Computed values

1. GeSi$_2$O$_6$ (C222), ε_[100] = -1%, uniaxial: PET-OMat-S+D3(BJ) (machine-learned potential) E$_{strained}$ − E$_{unstrained}$ 0.516 meV/atom, applied uniaxial stress (σ > 0 for tension) -1.172 GPa